| Formula | System | Functional | Remark | Result |
|---|---|---|---|---|
| bare Mo(110) | C atom (bonded to 3 H and C; one of 8 alike) of intact adsorbed Hf(NEt2)4, coverage 0.65 per nm² | PBEsol ΔSCF on r2SCAN+rVV10 geometries | its lab check passed, but had no case like this | BE(C 1s) relative to the Fermi edge with single-line experimental calibration 284.90 eV |
| NH2/NH-terminated β-Si3N4(10-10) with 4.5 NH2 nm⁻² and 4.5 NH nm⁻² | C atom (bonded to 3 H and In; C-In 2.19 Å) of intact adsorbed InMe3, adsorbed at a surface density of 0.76 × 10¹⁴ per cm² | r2SCAN ΔSCF on r2SCAN+rVV10 geometries | its lab check passed, but had no case like this | E_B(C 1s) (adsorbate-free surface E_vac = 0, calibrated to one experimental line) 287.53 eV |
| pristine Ir(111) | C atom (in C10H9Co2O4; bonded to 2 C and 2 Co) of reacted dicobalt hexacarbonyl tert-butylacetylene (split into C10H9Co2O4 (on Ir), 2 × CO (on Ir) and H (on Ir)), adsorbed at a surface density of 0.63 × 10¹⁴ per cm² | RPBE ΔSCF on r2SCAN+rVV10 geometries | its lab check passed, but had no case like this; other products may be lower | BE(C 1s) relative to the Fermi edge with single-line experimental calibration 283.50 eV |
| bare, unpassivated (101) surface of the anatase polymorph of TiO2 | C atom (bonded to 2 O and C) of intact adsorbed EtCOOH, adsorbed at a surface density of 0.86 × 10¹⁴ per cm² | PBEsol ΔSCF on r2SCAN+rVV10 geometries | less sure, as electrons probably drifted into a level that the hole pulls down | E_B(C 1s) (adsorbate-free surface E_vac = 0, calibrated to one experimental line) 294.53 eV |
| OH-terminated m-HfO2(-111) (terminal OH: 2.3 nm⁻², bridging OH: 2.3 nm⁻²) | C atom (in C2H6GaO; bonded to 3 H and C) of the adsorbed product of the step O-GaEt2* + H2O → O-GaEt(OH)* + C2H6 (earlier: GaEt3 binds at O-H and loses Et as C2H6), adsorbed at a surface density of 0.76 × 10¹⁴ per cm² | r2SCAN ΔSCF on r2SCAN+rVV10 geometries | its lab check passed, but had no case like this; the product may have lower forms | E_B(C 1s) (adsorbate-free surface E_vac = 0, calibrated to one experimental line) 290.15 eV |
| bare Cu2O(111) | C atom (in C5H8N2; bonded to 3 H and N; one of 2 alike) of reacted 1,3-dimethylimidazol-2-ylidene (turned into C5H8N2O (with O from the slab, with no bond to the surface)), coverage 0.81 per nm² | HSE06 ΔSCF on r2SCAN+rVV10 geometries | its lab check passed, but had no case like this; another termination may be more stable; the surface is metastable, as it has a lower form; includes a rearrangement of the slab; other products may be lower | E_B(C 1s) (adsorbate-free surface E_vac = 0, calibrated to one experimental line) 291.79 eV |
| CH3-terminated Si(111) (one CH3 per surface Si atom) | surface C atom (bonded to 3 H, and to C of the adsorbate; 0.9 Å above the adsorbate-free surface's top heavy atom) beside reacted CF2 (turned into C2H3F2 (with CH3 from the slab, on Si)), adsorbed at a surface density of 0.87 × 10¹⁴ per cm² | r2SCAN ΔSCF on r2SCAN+rVV10 geometries | other products may be lower | E_B(C 1s) (adsorbate-free surface E_vac = 0, calibrated to one experimental line) 289.13 eV |
| dried amorphous SiO2, with strained, exposed Si and 1.4 free OH per nm² | C atom (bonded to H, 2 C and Ru, and to Si of the surface) of intact adsorbed (benzene)(1,3-cyclohexadiene)ruthenium, coverage 0.69 per nm² | r2SCAN ΔSCF on r2SCAN+rVV10 geometries | its lab check passed, but had no case like this; one small patch, and a learned potential made the glass; the surface is metastable, as it has a lower form | E_B(C 1s) (adsorbate-free surface E_vac = 0, calibrated to one experimental line) 291.05 eV |
| pristine (10-10)-oriented slab of wurtzite-phase ZnO | C atom (in C5HF6O2; bonded to 3 F and C; one of 2 alike) of reacted hexafluoroacetylacetone (enol) (split into C5HF6O2 (on Zn) and H (on O)), adsorbed at a surface density of 0.75 × 10¹⁴ per cm² | PBEsol ΔSCF on r2SCAN+rVV10 geometries | its lab check passed, but had no case like this; other products may be lower | E_B(C 1s) (adsorbate-free surface E_vac = 0, calibrated to one experimental line) 297.15 eV |
| bare cubic TaN(100), distorted | C atom (bonded to F and 2 C, and to Ta of the surface) of intact adsorbed hexafluorobutadiene, coverage 0.65 per nm² | RPBE ΔSCF on r2SCAN+rVV10 geometries | its lab check passed, but had no case like this; the thin slab distorts; the surface is metastable, as it has a lower form; the slab is probably too thin, so it may be 0.4 eV off; at best metastable, as a reacted form is lower | BE(C 1s) relative to the Fermi edge with single-line experimental calibration 286.75 eV |
| clean AlN(10-10) surface | C atom (bonded to 2 F, and to N and Al of the surface) of intact adsorbed CF2, adsorbed at a surface density of 1.08 × 10¹⁴ per cm² | r2SCAN ΔSCF on r2SCAN+rVV10 geometries | its lab check passed, but had no case like this; at best metastable, as a reacted form is lower | E_B(C 1s) (adsorbate-free surface E_vac = 0, calibrated to one experimental line) 293.15 eV |
| pristine Pt(111) | C atom (bonded to H and 2 C, and to Pt of the surface) of intact adsorbed acetylacetone (enol), adsorbed at a surface density of 0.94 × 10¹⁴ per cm² | RPBE ΔSCF on r2SCAN+rVV10 geometries | its lab check passed, but had no case like this | BE(C 1s) relative to the Fermi edge with single-line experimental calibration 284.11 eV |
| pristine Cu(111) | C atom (bonded to 3 H and N; one of 6 alike) of intact adsorbed ZrCp(NMe2)3, adsorbed at a surface density of 0.67 × 10¹⁴ per cm² | r2SCAN ΔSCF on r2SCAN+rVV10 geometries | its lab check passed, but had no case like this | BE(C 1s) relative to the Fermi edge with single-line experimental calibration 285.53 eV |
| ZrO2(-111) (monoclinic, hydroxylated, bridging OH at 4.5 nm⁻²) | C atom (bonded to 3 H and C; one of 4 alike) of intact adsorbed SiH3(NiPr2), adsorbed at a surface density of 0.75 × 10¹⁴ per cm² | r2SCAN ΔSCF on r2SCAN+rVV10 geometries | its lab check passed, but had no case like this; a bond of the surface opens | E_B(C 1s) (adsorbate-free surface E_vac = 0, calibrated to one experimental line) 289.01 eV |
| bare Si0.5Ge0.5(100) in the p(2×2) buckled-dimer reconstruction | C atom (bonded to 2 C and O) of intact adsorbed acetylacetone (enol), adsorbed at a surface density of 0.82 × 10¹⁴ per cm² | PBEsol ΔSCF on r2SCAN+rVV10 geometries | one random arrangement of the alloy; less sure, as electrons probably drifted into a level that the hole pulls down | E_B(C 1s) (adsorbate-free surface E_vac = 0, calibrated to one experimental line) 290.87 eV |
| clean GaN(10-10) surface | C atom (bonded to H and 2 C; one of 4 alike) of intact adsorbed MgCp2, adsorbed at a surface density of 1.01 × 10¹⁴ per cm² | HSE06 ΔSCF on r2SCAN+rVV10 geometries | its lab check passed, but had no case like this; partly dissociated, with a bond stretched by over 18% | E_B(C 1s) (adsorbate-free surface E_vac = 0, calibrated to one experimental line) 289.45 eV |